Simulation summary

H3O⁺-assisted hydrolysis of SiF3–CH3 (a cluster mimicking low-k organosilica) at the Si–C bond in water, 3 added explicit waters, c(etchant) = 1 mol/L, along the associative path / ωB97M-V/C-PCM//B3LYP-D4 (remark: this method missed its lab check; probably too high, as the hydronium must stay beside the bond) / Gibbs energy barrier at 25 °C (largest rise from the reactants or any minimum reached first) 198.5 kJ/mol / log10 of the Eyring rate per bond in s⁻¹ (25 °C, 1 mol/L of etchant) -22.0
reaction Ti(CH3CH(CH3)O)4(NH)* → Ti(CH3CH(CH3)O)3(NH)* + CH3CH(CH3)O* on N/Ti-terminated TiN(100) / rev-vdW-DF2 (remark: this method puts whole depositions too far uphill) / reaction energy (each species adsorbed separately) 0.04 eV
a-InGaZnO4 obtained at a quenching rate of 270 K ps⁻¹, Ga atom (bonded to 4 O; 3.33 Å from the defect) at an O vacancy holding one H (charge -1; as H on metal; the missing O was bonded to 2 In, 1 Ga and 1 Zn; nearest metals Zn at 1.8 Å, In at 1.8 Å, Ga at 1.9 Å, In at 2.7 Å and Ga at 3.3 Å) / r²SCAN (remark: not checked against measurements; a learned potential made the glass; it may ionize in a larger cell; metals trap two of the electrons, and in HSE06 such forms are almost never as stable as charge +1; includes a lasting rearrangement of the glass; without the cell's charged background, about 0.2 eV higher per unit of positive charge; with the core hole its sign may differ) / initial-state Ga 1s binding-energy shift (relative to its element's mean in the defect-free film) -0.02 eV / initial-state Ga 1s binding-energy shift (relative to the same atom without the defect) -0.04 eV
amorphous SiO2 with 4.1 OH per nm², reaction O-H* + HfCl4 → O-HfCl3* + HCl at a full inhibitor layer of butylphosphonic acid (bound by BuPO3H2 + OH* → PC4H10O3* + H2O; 3.4 per nm²), 1.45 nm² cell, gas at 10 Pa / transition-state theory on ωB97M-V//r2SCAN+rVV10 (remark: not checked against measurements; an unconfirmed saddle; one patch of a glass that a learned potential made; the separated products may be too high; the slab has a lower form; with estimated vibrations) / log10 of the net rate per site in s⁻¹, ignoring competing reactions (150 °C) -16.3 / log10 of the net rate per site in s⁻¹, ignoring competing reactions (250 °C) -10.8 / log10 of the net rate per site in s⁻¹, ignoring competing reactions (350 °C) -7.1
C-substituted Rh(110) (one host atom replaced in the top layer), C does not stay on-site when relaxed / RPBE on rescaled rev-vdW-DF2 geometries (remark: the same calculation in rev-vdW-DF2 missed its lab check on pure metals) / substitution energy (C taken from gaseous CH4 minus 2 H2, Rh returned to solid Rh) 2.08 eV / segregation energy (from the like site 5.2 Å deep, negative if this site is favored) -1.34 eV
cubic AlSb (No. 216), γ-line for a rigid shift of 1/2[1-10] on the (111) plane, shuffle set, n = 10×10²⁰ cm⁻³ / LDA on r2SCAN geometries (remark: not checked against measurements) / unstable stacking fault energy (also relaxed sideways) 500 mJ/m²
Ge-doped InP (F-43m, 6.1×10²⁰ cm⁻³, 3.12% of P sites substituted), without spin-orbit coupling, r2SCAN+rVV10 cell size and shape kept as before doping, periodically spaced neutral dopants / LAK on r2SCAN geometries (remark: the same calculation in HSE06 missed its lab check; the mass is rough, as the band is strongly mixed) / optical effective mass of the holes 0.559 m_e / unscreened plasma energy 1.23 eV
Al0.75Sc0.25N:Ca,Hf (2.08 and 2.08 cat%, respectively), layered hexagonal structure with the layers fixed flat, relaxed lattice parameters and positions (zero stress), one Al34Sc12HfCaN48 SQS, no configurational averaging / r2SCAN+rVV10 / effective coordination number of Hf 4.9 / mean bond length of Hf 2.080 Å / effective coordination number of N 4.5 / mean bond length of N 2.005 Å